{"compound": "rhombohedral Cd2HgZnS4", "space_group": "R3m, #160", "system": "+1% uniaxial strain along [1-100]", "method": "evGW0@r2SCAN", "computed smallest direct gap [eV]": 1.537}
{"compound": "orthorhombic AgCNS", "space_group": "Pnnm, #58", "method": "optB86b-vdW", "computed smallest direct gap [eV]": 2.111}
{"compound": "rhombohedral LiCdSeI", "space_group": "R3m, #160", "system": "on the lattice of LiHgSeI", "method": "SCAN0", "computed smallest direct gap [eV]": 3.244}
{"compound": "HfOsIrAl", "space_group": "F-43m", "system": "on the lattice of TiOsIrAl", "method": "B3LYP", "computed smallest direct gap [eV]": 1.472}
{"compound": "orthorhombic indium(III) sulfide (In2S3)", "space_group": "Imm2, #44", "system": "+2% uniaxial strain along [100]", "method": "DFT-HSE06", "computed smallest direct gap [eV]": 1.943, "experiment": "unstrained In2S3 (β, I41/amd): smallest direct gap = 2.03 eV (300 K, optical)"}
{"compound": "Ag3SeF", "space_group": "R3", "system": "on the lattice of Ag3SF", "method": "DFT-HSE06", "computed smallest direct gap [eV]": 1.775}
{"compound": "trigonal Ba2CdF6", "space_group": "P-3m1, #164", "system": "on the lattice of Ba2MgF6", "method": "mBEEF", "computed smallest direct gap [eV]": 6.453}
{"compound": "orthorhombic barium zincate (BaZnO2)", "space_group": "Cmcm, #63", "method": "DFT-HSE06", "computed smallest direct gap [eV]": 3.848}